monoclinic zirconia (P2₁/c, no. 14), defect pair of an O monovacancy and a Zr monovacancy, charge -3, spin 1/2, on the O site with 3 Zr at a mean 2.09 Å, about C1 symmetry, nucleus: Zr with 6 O at 2.04 to 2.26 Å, with the most spin | DD-PBE0 on HSE06 geometries (remark: hardly checked against measurements for such a metal; the orbital term is left out, and may be large; the isotropic part lacks core polarization) | axial ⁹¹Zr hyperfine coupling b (A∥ = a + 2b): -15.6 MHz